{"formula": "gas-phase formation of Ru(OOH)Cl3 and HCl from RuCl4 and H2O2 by protonolysis", "xc": "PW6B95-D3(BJ)//ωB97X-D3(BJ)", "remark": "the same calculation in ωB97M-V missed its lab check on transition metals' reaction enthalpies; a ground state's spin is unsure", "reaction enthalpy at 298 K [kJ/mol]": 0.8}
{"formula": "CuCl(ads) → Cu(ads) + Cl(ads) on Al-terminated θ-CuAl2(001) with 6.2 co-adsorbed C2H5 per nm² present beforehand", "case": "1.46 nm² of surface per periodic cell", "xc": "harmonic transition-state theory on optB88-vdW//rev-vdW-DF2", "remark": "the same calculation in rev-vdW-DF2 missed its lab check on clean surfaces' barriers; the surface itself rearranges; the layer has a lower arrangement that the search missed", "log10 of the forward rate constant in s⁻¹ (200 °C)": 7.1, "log10 of the forward rate constant in s⁻¹ (300 °C)": 8.1, "log10 of the forward rate constant in s⁻¹ (400 °C)": 8.8}
{"formula": "fourth transition state (TS4) of OH⁻ attack on the Si-N bond of the SiCN model cluster SiF3-NHSi(CH3)3 in water", "case": "3 further explicit waters, etchant at 1 mol/L, associative path; at this point: Si-N breaks", "xc": "ωB97M-V/SMD//B3LYP-D4", "Si-N Wiberg bond order (bond to the leaving group)": 0.14, "intrinsic atomic orbital charge on the central Si [e]": 2.00, "intrinsic atomic orbital charge on the leaving N [e]": -0.98}
{"formula": "2H-AlN", "case": "V_Al-Zn_Al pair, charge -1, spin 3/2, about Cs symmetry, nucleus: Al with 4 N at 1.84 to 1.89 Å, 1.84 Å from the atom with the most spin, mean of 2 alike", "xc": "DFT-HSE06", "quadrupole coupling eQVzz/h of ²⁷Al [MHz]": -4.22, "field-gradient asymmetry η": 0.06, "net spin on the atom (in its Voronoi cell) [electrons]": 0.004, "net s spin on the atom (in its PAW sphere) [electrons]": -0.003, "net p spin on the atom (in its PAW sphere) [electrons]": -0.004, "net d spin on the atom (in its PAW sphere) [electrons]": 0.005}
{"formula": "amorphous In-Zn oxide (In:Zn = 1:1)", "case": "Zn atom (bonded to 5 O; to 4 O without the defect; 2.31 Å from the defect) at interstitial H (charge +1; as a hydroxyl; nearest metals Zn at 2.3 Å, Zn at 2.3 Å, Zn at 2.6 Å, In at 2.6 Å and In at 2.8 Å)", "xc": "LAK on r²SCAN geometries", "remark": "such values missed their lab check; a learned potential made the glass", "quadrupole coupling C_Q of ⁶⁷Zn [MHz]": -22.5}
{"formula": "Ge", "sg": "Fd-3m", "case": "substitutional Fe on the Ge site at a perfect screw dislocation, Burgers vector 1/2⟨110⟩, line along ⟨110⟩, core structure: glide set, reconstructed with a double period, one defect per 16.1 Å of line", "xc": "DFT-r2SCAN", "remark": "this method missed its lab check in Si", "binding energy to the dislocation (positive if they attract, charge 0) [eV]": 0.87}
{"formula": "alpha-Al2O3", "sg": "R-3c", "case": "Au_Al defect, charge +1, spin 1/2, about C1 symmetry, nucleus: Al with 6 O at 1.82 to 2.02 Å, 2.86 Å from the atom with the most spin", "xc": "DFT-HSE06", "remark": "the isotropic part lacks core polarization", "principal ²⁷Al hyperfine value (smallest in size) [MHz]": -5.61, "principal ²⁷Al hyperfine value (middle in size) [MHz]": -6.68, "principal ²⁷Al hyperfine value (largest in size) [MHz]": -7.26}
{"formula": "β-Si3N4(0001) (6.0 OH/nm², 6.0 NH/nm²) after uptake of 5.3 HF/nm²", "case": "simulation cell with a 1.50 nm² cross-section parallel to the surface", "xc": "r²SCAN+rVV10", "remark": "a rebuilt layer, which a real surface needn't reach; the starting surface has a lower form", "highest occupied level of the slab's upper half (relative to vacuum) [eV]": -5.67, "lowest unoccupied level of the slab's upper half (relative to vacuum) [eV]": -1.01}
{"formula": "N_O near the a-Al2O3/a-InGaZn4O7 interface", "case": "distance to interface 1 = 1.0 Å, in a-InGaZn4O7, nearest neighbors 1 × Al, 2 × Ga, 1 × Zn", "xc": "DFT-HSE06", "remark": "one site in one model; the glass itself may hold the carrier; a nearby site is lower; a lower state of another sort isn't counted; includes a wider rearrangement of the stack; not converged with the cell's size; an unsure charge correction; this method missed its lab check", "transition level above valence band of amorphous InGaZn4O7 (+5/+2) [eV]": 0.96, "transition level below conduction band of amorphous InGaZn4O7 (+5/+2) [eV]": 1.51, "transition level above valence band of amorphous Al2O3 (+5/+2) [eV]": 0.79, "transition level below conduction band of amorphous Al2O3 (+5/+2) [eV]": 4.65}
{"formula": "hydroxylated monoclinic HfO2(001), with 7.6 bridging OH per nm², then modified (added HF: 5.7 per nm²)", "case": "recoil ejection of HfF from the surface, HfF launched outward along the surface normal with 13.02 eV, all its atoms at one velocity, 5 Hf-O and 1 Hf-F surface bonds, Hf 1.93 Å below the highest atom, 1.06 nm² cell at 0 K, single run, the outgoing fragment being the kicked atoms with any ligands still hanging on, minus any that broke away", "xc": "r²SCAN molecular dynamics", "remark": "may be off, as the trajectory didn't conserve energy well", "rise of the departing fragment (at 200.8 fs) [Å]": 3.50, "rise of the departing fragment (at 263.8 fs) [Å]": 4.01, "rise of the departing fragment (at 347.6 fs) [Å]": 4.50, "rise of the departing fragment (at 435.7 fs) [Å]": 5.00, "rise of the departing fragment (at 515.44 fs) [Å]": 5.50}
{"formula": "perovskite-phase NaTaO3", "case": "biaxially strained (111) film, ε = -2%, space group P21/c, pseudo-cubic frame with a ≤ b ≤ c", "xc": "DFT-PBEsol", "remark": "the same calculation in r2SCAN+rVV10 missed its lab check; r2SCAN+rVV10 missed a lab check of how strain shifts anatase's soft mode; the soft mode is very sensitive to the pseudopotentials", "soft-mode frequency along a [cm-1]": 96, "soft-mode frequency along b [cm-1]": 96, "soft-mode frequency along c [cm-1]": 96, "soft-mode share of the ionic permittivity along a": 0.14, "soft-mode share of the ionic permittivity along b": 0.48, "soft-mode share of the ionic permittivity along c": 0.48}
{"formula": "S substituting for Cu at the Σ5 (210)[001] symmetric tilt grain boundary in fcc Cu", "case": "one S atom per 0.14 nm² of boundary, pulled along its normal at 0 K with the lateral lattice held, 30-site bicrystal 3.6 Å across at its narrowest with boundaries 12 Å apart, strain counted from the clean bicrystal's length, tension positive", "xc": "DFT-r2SCAN", "normal stress (at 0% strain) [GPa]": -3.8, "normal stress (at 3% strain) [GPa]": -3.9, "normal stress (at 6% strain) [GPa]": 1.8, "normal stress (at 9% strain) [GPa]": 6.5, "normal stress (at 12% strain) [GPa]": 10.0, "normal stress (at 13.5% strain) [GPa]": 11.3}
{"formula": "NbN", "sg": "P-6m2", "case": "Au in solid solution, chemical potentials bounded by the elemental phases or spontaneous vacancy formation, competing compounds not considered", "xc": "PBEsol on r²SCAN geometries", "remark": "not checked against measurements", "equilibrium activation energy of diffusion as an interstitial, from its most stable site (Nb-rich) [eV]": 9.92, "equilibrium activation energy of diffusion as an interstitial, from its most stable site (N-rich) [eV]": 12.58}
{"formula": "gas-phase oxidative addition NbHCp2 + NH3 → NbH2(NH2)Cp2", "xc": "ωB97X-D3(BJ)", "activation entropy at 298 K and 1 bar (from separated reactants, triplet path) [J/(mol K)]": -137.4, "zero-point contribution to the activation enthalpy (from separated reactants, triplet path) [kJ/mol]": -8.6}
{"formula": "gaseous La(iPrCp)", "case": "name: (isopropylcyclopentadienyl)lanthanum", "xc": "CCSD(T)//ωB97X-D3(BJ)", "remark": "not checked against measurements; spin-contaminated", "anion vertical detachment energy [eV]": 0.77}
{"formula": "bare Rh(111)", "case": "ordered monolayer of the carboxylic acid C12H24O2 (R-COOH → RCOO* + ½ H2, R = undecyl), 4.6 molecules per nm², 2 per cell", "xc": "rev-vdW-DF2", "remark": "this kind of calculation missed its lab check; such changes were mostly too negative", "change in work function on coating [eV]": -1.55}
{"formula": "gas-phase formation of Ga(OH)3 and CH4 from Ga(CH3)(OH)2 and H2O by protonolysis", "xc": "PW6B95-D3(BJ)//ωB97X-D3(BJ)", "reaction enthalpy at 298 K [kJ/mol]": -58.4}
{"formula": "O out-diffusion at the Al/Co-terminated CoAl(110) surface", "case": "3 O* per cell, areal density 4.4 nm⁻², weakest-binding O emerging from its minimum-energy site ≤ 2.15 Å deep to its minimum-energy surface site, other O* staying adsorbed", "xc": "RPBE + harmonic transition-state theory on rescaled rev-vdW-DF2 geometries and vibrations", "remark": "not checked against measurements; a lower route may have been missed; the saddle leads to a state with another adatom moved", "log10 of the rate constant in s⁻¹ (200 °C)": 7.6, "log10 of the rate constant in s⁻¹ (300 °C)": 8.5, "log10 of the rate constant in s⁻¹ (400 °C)": 9.2}
{"formula": "clean diamond (001) 2x1", "case": "neutral Sn atom on C's site, cell cross-section 1.01 nm² parallel to the surface", "xc": "HSE06-D3(BJ)//r²SCAN+rVV10", "remark": "r2SCAN+rVV10 missed its lab check; a structure isn't fully relaxed; includes a rearrangement of the surface; its electronic state is in doubt", "segregation energy from the ninth atomic layer to the top atomic layer (negative if favourable) [eV]": -12.19}
{"formula": "otherwise clean InP(110)", "case": "reaction AsH2* → AsH* + H* (decomposition of an adsorbed fragment; the group's H moves to a surface P atom that is three or more bonds from its site) at two bonded surface atoms (In-AsH2 and P-H), 1.47 nm² cell", "xc": "transition-state theory on ωB97M-V//r²SCAN+rVV10", "remark": "r2SCAN+rVV10 missed its lab check on barriers", "log10 of the rate constant of crossing the barrier in s⁻¹ (400 °C)": -0.2, "log10 of the rate constant of crossing the barrier in s⁻¹ (550 °C)": 2.0, "log10 of the rate constant of crossing the barrier in s⁻¹ (700 °C)": 3.5}
{"formula": "amorphous indium zinc oxide with an atomic In:Zn ratio of 1:5", "case": "O atom (bonded to 1 In and 3 Zn; 3.66 Å from the defect) at an O vacancy with one H 3.5 Å away (charge -1; as H on metal; the missing O was bonded to 1 In and 3 Zn; the metals nearest to the vacant site are In at 1.6 Å, Zn at 1.9 Å, Zn at 2.6 Å, Zn at 2.6 Å and Zn at 3.0 Å)", "xc": "DFT-r2SCAN", "remark": "not checked against measurements; a learned potential made the glass; metals trap two of the electrons, and in HSE06 such forms are almost never as stable as charge +1; includes a lasting rearrangement of the glass; without the cell's charged background, about 0.2 eV higher per unit of positive charge; with the core hole its sign may differ", "initial-state O 1s binding-energy shift (relative to its element's mean in the defect-free film) [eV]": -0.20, "initial-state O 1s binding-energy shift (relative to the same atom without the defect) [eV]": -0.10}
{"formula": "reaction Al(N(CH3)2)2* + ZrCpCl3* → Al(N(CH3)2)2Cl* + ZrCpCl2* on Al-terminated D023-ZrAl3(110)", "xc": "RPBE//rev-vdW-DF2", "remark": "this method puts whole depositions too far uphill", "reaction energy (each species adsorbed separately) [eV]": -0.56}
{"formula": "one Nb atom adsorbed on a monolayer of h-BN", "xc": "transition-state theory on HSE06//r²SCAN+rVV10", "remark": "the same calculation in r2SCAN+rVV10 missed its lab check on barriers; the prefactor is assumed, and may be tenfold off", "rate per path of hopping in the easiest direction (25 °C) [s⁻¹]": 4.4e+06, "rate per path of hopping in the easiest direction (100 °C) [s⁻¹]": 9.4e+07, "rate per path of hopping in the easiest direction (250 °C) [s⁻¹]": 3.4e+09, "rate per path of hopping in the easiest direction (400 °C) [s⁻¹]": 2.6e+10}
{"formula": "(10-10) face of GaN, capped with one F per top-layer Ga and one H per top-layer N, after adsorbing 2.0 HF per nm²", "case": "simulation cell with a 0.99 nm² cross-section parallel to the surface", "xc": "r²SCAN+rVV10", "remark": "from a provisional projection", "mean H-F ICOHP (added H bonded to 1 F) [eV]": -9.22, "mean H-F bond order ICOBI (added H bonded to 1 F)": 0.65}
{"formula": "amorphous In-Ga-Zn-O (In:Ga:Zn = 2:3:1)", "case": "O atom (bonded to 2 In and 1 Zn at 1.95 to 2.08 Å), pristine, quenched model 4", "xc": "LAK on r²SCAN geometries", "remark": "such values missed their lab check; a learned potential made the glass", "quadrupole coupling C_Q of ¹⁷O [MHz]": 3.17}
{"formula": "amorphous In-Ga-Zn oxide (In:Ga:Zn = 4:2:3)", "case": "Zn atom (bonded to 4 O; 4.00 Å from the defect) at an O vacancy with one H 3.5 Å away (charge -1; as H on metal; the missing O was bonded to 3 In and 1 Zn; the metals nearest to the vacant site are In at 1.9 Å, In at 2.2 Å, In at 2.2 Å, In at 2.4 Å and Zn at 2.9 Å)", "xc": "LAK on r²SCAN geometries", "remark": "such values missed their lab check; a learned potential made the glass; it may ionize in a larger cell; metals trap two of the electrons, and in HSE06 such forms are almost never as stable as charge +1; the sign means little, as η is near 1", "quadrupole coupling C_Q of ⁶⁷Zn [MHz]": -18.1}
{"formula": "C2H5(ads) on CO-precovered Ru(0001) with a CO areal density of 9.8 × 10^14 cm⁻²", "case": "1.02 nm² of surface per periodic cell", "xc": "rev-vdW-DF2", "net Bader charge on the adsorbate [e]": -0.05, "work function change on adsorption [eV]": -0.38, "highest harmonic wavenumber of the adsorbate [cm-1]": 3070}
{"formula": "substitutional nitrogen (N_O) with additional hydrogen near the a-HfO2/a-InGaZn4O7 heterointerface", "case": "a-InGaZn4O7 side of interface 1, d = 0.5 Å", "xc": "DFT-HSE06", "remark": "one site in one model; the passivant doesn't stay bonded at the defect; a nearby site is lower; a lower state of another sort isn't counted; includes a wider rearrangement of the stack; its depth differs with its charge; this method missed its lab check", "transition level above valence band of amorphous InGaZn4O7 (+6/+4) [eV]": 1.39}
{"formula": "MgZnO2 (Pmc21) with Al on 3.12% of the Zn sites (6.6×10²⁰ cm⁻³)", "case": "ordered alloy, periodic array of neutral dopants, at the undoped r2SCAN lattice", "xc": "DFT-r2SCAN", "remark": "not checked against measurements", "mean linear lattice strain if the cell were freed [%]": 0.013, "lattice strain along a if the cell were freed [%]": 0.003, "lattice strain along b if the cell were freed [%]": 0.002, "lattice strain along c if the cell were freed [%]": 0.034, "linear lattice strain per dopant density [Å³]": 0.20, "calculated change in the band gap from the dopants' lattice strain alone [eV]": -0.002}
{"formula": "H interstitial in amorphous In-Al-O (In:Al = 2:1)", "case": "averaged over sites, E_F = CBM, ½H2 reference", "xc": "DFT-r2SCAN", "remark": "a learned potential made the glass; not checked against measurements", "formation energy (charge +1) [eV]": -0.72, "formation energy (charge -1, counting only the hydride at -1) [eV]": 1.12}
{"formula": "aqueous Si–O hydrolysis (cluster: Si(OSiH3)3-OH, model for: SiO2, reagent: H2O, assisting species: NH3)", "case": "microsolvated by 3 extra waters, 1 mol/L etchant, associative route", "xc": "ωB97M-V/C-PCM//B3LYP-D4", "remark": "this method missed its lab check", "Gibbs energy barrier at 25 °C (largest rise from the reactants or any minimum reached first) [kJ/mol]": 62.8, "log10 of the Eyring rate per bond in s⁻¹ (25 °C, 1 mol/L of etchant)": 1.8}
{"formula": "the gas-phase reaction Ga(CF3)Cl2 → Ga(CF3)Cl + Cl", "xc": "a collision-limit estimate on ωB97M-V//PBE0-D3(BJ)", "remark": "not checked against measurements", "log10 of an upper bound on the high-pressure rate constant in s⁻¹ (200 °C)": -27.9, "log10 of an upper bound on the high-pressure rate constant in s⁻¹ (300 °C)": -20.0, "log10 of an upper bound on the high-pressure rate constant in s⁻¹ (400 °C)": -14.4}